Calculated properties

Compound	System	Theory	Remark	Bond dissociation energy at 0 K [eV]
gas-phase dissociation GaF3(thf) → GaF2(thf) + F	thf: tetrahydrofuran	PBE0-D3(BJ)//ωB97X-D3(BJ)	not checked against measurements	5.43
gas-phase dissociation Mo(NtBu)(NMe2)2 → Mo(NtBu)(NMe2) + NMe2	-	ωB97M-V//ωB97X-D3(BJ)	not checked against measurements; a ground state's spin is unsure	3.12
gas-phase bond fission of SeHCl yielding SeCl + H	-	CCSD(T)//ωB97X-D3(BJ)	not checked against measurements	3.01
gas-phase bond fission of AlH(OH)₂ yielding Al(OH)₂ + H	-	B2GP-PLYP-D3(BJ)//ωB97X-D3(BJ)	not checked against measurements	3.58
gas-phase bond fission of GeFCl₃ yielding GeCl₃ + F	-	ωB97M-V//ωB97X-D3(BJ)	not checked against measurements	5.06
gas-phase dissociation BH3(NMe3) → BH3 + NMe3	-	r2SCAN-D4//ωB97X-D3(BJ)	not checked against measurements	1.57
gas-phase dissociation SiH3(vinyl) → SiH2(vinyl) + H	-	PBE0-D3(BJ)//ωB97X-D3(BJ)	not checked against measurements	3.61
gas-phase bond fission of WFCl₅ yielding WCl₅ + F	-	ωB97M-V//ωB97X-D3(BJ)	not checked against measurements	3.58
gas-phase dissociation InH3(NCMe) → InH2(NCMe) + H	NCMe: acetonitrile	r2SCAN-D4//ωB97X-D3(BJ)	not checked against measurements	3.02
reaction Co(PF₃)₂(g) → Co(PF₃)(g) + PF₃(g)	-	ωB97M-V//ωB97X-D3(BJ)	not checked against measurements; the double hybrid and the other functionals disagree; spin-contaminated	1.33
gas-phase dissociation n-C3F7OCF=CF2 → CF2CFOCF2CF2 + CF3	parent molecule: perfluoro(propyl vinyl ether)	B2GP-PLYP-D3(BJ)//ωB97X-D3(BJ)	not checked against measurements	3.79
reaction GaBr₃(C₂H₄)(g) → GaBr₃(g) + C₂H₄(g)	-	B2GP-PLYP-D3(BJ)//ωB97X-D3(BJ)	not checked against measurements	0.42
gas-phase dissociation InF3(OMe2) → InF2(OMe2) + F	-	PBE0-D3(BJ)//ωB97X-D3(BJ)	not checked against measurements	4.55
gas-phase dissociation RuCp(SiH3)(CO)2 → Ru(SiH3)(CO)2 + Cp	-	PBE0-D3(BJ)//ωB97X-D3(BJ)	not checked against measurements	4.54
gas-phase dissociation GeH2Et → GeHEt + H	-	PBE0-D3(BJ)//ωB97X-D3(BJ)	not checked against measurements	2.39